transition-state theory on optB88-vdW//r²SCAN+rVV10 predicts that the reaction [C6H4N3]* + RuO4 → [C6H4N3]O2RuO2* at a full inhibitor layer of benzotriazole (bound by benzotriazole + OH* → C6H4N3* + H2O; 2.1 per nm²), less one molecule per cell, on amorphous SiO₂ with 4.1 OH/nm² (10 Pa gas pressure, 1.45 nm² cell) (remark: not checked against measurements; a higher saddle may lie on the way; an unconfirmed saddle; one patch of a glass that a learned potential made; the reference layer relaxed to a lower form; the slab has a lower form; with estimated vibrations) has an Arrhenius activation energy E_a with the adsorbed state as initial state, T = 250 °C of 0.76 eV, a common logarithm of the forward reaction rate coefficient (per second, from the adsorbed state) at 250 °C of 4.6, a log k_b (base 10, backward reaction, s⁻¹) at 250 °C of 4.2 and a log10(r_fwd / s⁻¹) per site at 250 °C, reverse reaction neglected of -2.1.